DFT results

With r²SCAN+U, we obtain for NaFeP₂O₇ (space group P2₁/c) a splitting between the top valence band and the next same-spin band of 0.01 eV. Calculations on SrCu2F6 (space group C2/m) with r2SCAN yield a splitting between the top valence band and the next same-spin band of 0.00 eV. With r²SCAN+U, we obtain for KNa₂UF₆ (space group R3) a splitting between the top valence band and the next same-spin band of 0.03 eV. With r²SCAN+rVV10, we obtain for NaCmSe₂ (space group R-3m) a splitting between the top valence band and the next same-spin band of 0.00 eV. With r2SCAN, we obtain for Rb₃LiCu₂F₉ (space group P-3m1) a splitting between the top valence band and the next same-spin band of 0.90 eV. Calculations on Mn3O2F4 (space group C2/m) with r²SCAN+U yield a splitting between the top valence band and the next same-spin band of 0.22 eV. With r²SCAN+rVV10, we obtain for K₂RuBr₄Cl₂ (space group C2/m) a splitting between the top valence band and the next same-spin band of 0.50 eV. Calculations on C₁₂H₂₄MnN₁₀O₁₀ (space group P-1) with r²SCAN+rVV10 yield a splitting between the top valence band and the next same-spin band of 0.27 eV and a splitting between the highest spin-up and highest spin-down valence states of 1.70 eV. Calculations on Rb3Sr2UTe6 (space group C2/m) with r²SCAN+rVV10 yield a splitting between the top valence band and the next same-spin band of 0.00 eV. With r2SCAN, we obtain for FeGeOS (space group P212121) a splitting between the top valence band and the next same-spin band of 0.10 eV. Calculations on C₂₂H₃₂CoN₂O₁₀ (space group P1) with r²SCAN+rVV10 yield a splitting between the top valence band and the next same-spin band of 0.10 eV and a splitting between the highest spin-up and highest spin-down valence states of 0.04 eV. Calculations on SrMn₂O₄ (space group Pbcm) with r²SCAN+U yield a splitting between the top valence band and the next same-spin band of 0.00 eV. Calculations on Na₂NpTiS₄ (space group P2/m) with r2SCAN yield a splitting between the top valence band and the next same-spin band of 0.11 eV. Calculations on CrSeS (space group P-3m1) with r²SCAN+rVV10 yield a splitting between the top valence band and the next same-spin band of 0.11 eV. With r2SCAN, we obtain for Ca₂AgUS₅ (space group Cmc2₁) a splitting between the top valence band and the next same-spin band of 0.06 eV. Calculations on CsCoS2 (space group C2/m) with r²SCAN+rVV10 yield a splitting between the top valence band and the next same-spin band of 0.00 eV. Calculations on Cs2GdErTe4 (space group P-3m1) with r²SCAN+rVV10 yield a splitting between the top valence band and the next same-spin band of 0.00 eV. With r2SCAN, we obtain for Gd₃OSF₅ (space group Pm) a splitting between the top valence band and the next same-spin band of 0.01 eV. With r²SCAN+U, we obtain for ZnNiAs₂O₇ (space group P2₁/c) a splitting between the top valence band and the next same-spin band of 0.00 eV. With r²SCAN+U, we obtain for RbW₂MoO₈ (space group P-3m1) a splitting between the top valence band and the next same-spin band of 0.12 eV. With r2SCAN, we obtain for Rb₂EuGaSi₄O₁₂ (space group C2/c) a splitting between the top valence band and the next same-spin band of 0.00 eV and a splitting between the highest spin-up and highest spin-down valence states of 0.70 eV. Calculations on KFeP₂O₇ (space group P2₁/c) with r²SCAN+U yield a splitting between the top valence band and the next same-spin band of 0.07 eV. With r²SCAN+U, we obtain for Cd2FeSbO6 (space group R3) a splitting between the top valence band and the next same-spin band of 0.05 eV. With r2SCAN, we obtain for Li₂Cu₅Si₄O₁₄ (space group P-1) a splitting between the top valence band and the next same-spin band of 0.00 eV.